First-principles data

According to DFT-HSE06, Mo2VSe2Te4 (space group P3m1) has a net magnetic moment μ of 0.1 μB/atom.
According to DFT-HSE06, Na2LiAu3C6 (space group R32, No. 155) (remark: doubtful: two programs disagree under PBEsol) has a R at 589 nm of 11.67 % and an imaginary part of the refractive index at 589 nm of 0.000.
According to HISS+SOC, AlPSSe3 (space group P1, No. 1) has a computed band-gap energy of 3.0 eV.
According to DFT-PBEsol, Ta2CoIrGe2 (space group Pmc21, No. 26) (+1.2% biaxial strain in the (100) plane) has a cell volume per atom of 15 Å³/atom.